rutile-type silica(1 1 0) | r2SCAN+rVV10 | surface energy 1.71 J/m² [expt.: SiO2 (amorphous): mean surface energy 0.259 J/m² (296 K, surface in air, HF solution calorimetry)]
BaIrP(1 1 0) (P213) | r2SCAN+rVV10 | surface energy 1.13 J/m²
AlIr2Sr2(1 1 0) (C2/c) | DFT (PBE) | surface energy 0.88 J/m²
CoAl3O6 (R-3), (11-23) surface, no spin | DFT (r2SCAN) | surface energy 2.31 J/m²
lanthanum disilicide(11-21) (P6/mmm) | DFT (PBE) | surface energy 0.78 J/m²
I2OPo(0 0 1) (P21/m) | r2SCAN+rVV10 | surface energy 0.12 J/m²
BaPtSn3(1 0 1) (I4mm) | DFT (r2SCAN) | surface energy 0.71 J/m²
CuSb2Ti5(3 2 1) (I4/mcm) | DFT (r2SCAN) | surface energy 1.60 J/m²